Compound & Symmetry & Theory & Calculated energy gap [eV] \\
\hline
tetragonal La$_2$RhPd & P4/mmm & r²SCAN & 0.00 \\
rhombohedral NaAu$_2$AlF$_6$ & R$\bar{3}$ & HSE06 & 2.46 \\